First-principles data

When triclinic CaMg15Ge16AsN31 (P1) is calculated with HSE06, the calculated fundamental gap including spin–orbit effects is 3.18 eV.